{"compound": "Sn2Pb3Ge3Te2Se6", "space_group": "Cm, monoclinic", "method": "r²SCAN+rVV10", "hole effective mass (harmonic mean over directions) [m_0]": 0.458}
{"compound": "In3GaAl2P6", "space_group": "P1, triclinic", "method": "GGA-PBE", "density ρ [g/cc]": 3.858, "mean nearest-neighbor separation [Å]": 2.427, "length of lattice vector a [Å]": 7.011, "b lattice parameter [Å]": 7.011, "c lattice constant [Å]": 7.012, "average nearest-neighbor distance around Ga (CN = 4) [Å]": 2.409}
{"compound": "YScAl4N6", "space_group": "Cm, monoclinic", "system": "carbon on the nitrogen site (CN) (next to 3 Al and 1 Sc), site fraction 1/18", "method": "r²SCAN", "length of lattice vector a [Å]": 5.716, "b lattice parameter [Å]": 9.968, "c lattice constant [Å]": 5.092, "average distance from the dopant site to its 4 nearest neighbors [Å]": 2.030, "ΔV_atom/V_atom [%]": 0.919}
{"compound": "ordered Sn0.5Si0.5O2", "space_group": "Cmmm, orthorhombic", "system": "(010) slab, thickness t = 9.8 Å", "method": "LDA", "calculated electronic band gap [eV]": 1.07}
{"compound": "ordered Ta0.5Nb0.5", "space_group": "Pm-3m, cubic", "system": "(110) slab, thickness t = 7.0 Å", "method": "SevenNet-l3i5 (machine-learned potential)", "surface formation energy [J/m^2]": 1.96}
{"compound": "HfZrS4", "space_group": "C2/m", "system": "sheet, 1 layer", "method": "LDA", "electron affinity [eV]": 5.46}
{"compound": "HfZrSi2O8", "space_group": "I-4m2, tetragonal", "system": "neutral zirconium antisite on the silicon site (ZrSi) (site 1 of 2), calculated in a cell of 36 atoms", "method": "revPBE", "calculated largest spacing between adjacent energy levels near the Fermi level [eV]": 4.525, "calculated E_gap (HOMO-LUMO) [eV]": 4.525}
{"compound": "SnSiSTe3", "system": "two-dimensional structure", "method": "HSE03", "calculated electronic band gap [eV]": 0.00}
{"compound": "TiSn2S6", "space_group": "C2/m, monoclinic", "system": "two-dimensional structure, 1 layer thick", "method": "optB88-vdW", "calculated smallest direct gap [eV]": 0.932}
{"compound": "Ti2NbVSi8", "space_group": "Pmm2", "method": "GGA-PBE", "mean density of states in a window of roughly ±0.4 eV centred on EF [states/eV per atom]": 0.442}
{"compound": "Mg2TiGeO6", "space_group": "R3, rhombohedral", "system": "neutral germanium antisite on the magnesium site (GeMg) (site 1 of 2), 40 atoms per supercell, pure elements as reference", "method": "r²SCAN", "remark": "doubtful: it includes the strain energy of another functional's geometry", "E_f [eV]": 5.46}
{"compound": "ordered Mg0.5Zn0.5Se", "space_group": "P63mc, hexagonal", "method": "GGA-PBE", "length of lattice vector a [Å]": 4.144, "c lattice constant [Å]": 13.56, "density ρ [g/cc]": 4.079, "mean nearest-neighbor separation [Å]": 2.510, "minimum distance between any two atoms [Å]": 2.481}
{"compound": "FeSi-type RuSi", "space_group": "P213", "system": "(001) surface, 4.7 Å film", "method": "GGA-PBEsol", "surface formation energy [J/m^2]": 2.30}
{"compound": "Hf2RuNi", "space_group": "P4/mmm, tetragonal", "method": "GGA-PBEsol", "lowest optical phonon frequency at Γ (imaginary shown as negative) [1/cm]": 83.79}
{"compound": "HgSn3", "space_group": "P63/mmc, hexagonal", "method": "GGA-PBE", "remark": "doubtful", "mean density of states in a window of roughly ±0.2 eV centred on EF [states/eV per atom]": 0.453}
{"compound": "lime (calcium oxide)", "method": "GGA-PBE", "length of lattice vector a [Å]": 4.839, "density ρ [g/cc]": 3.287, "mean nearest-neighbor separation [Å]": 2.420, "minimum distance between any two atoms [Å]": 2.420, "measured": "a = 4.811 Å, density = 3.32 g/cm³ (theoretical density)"}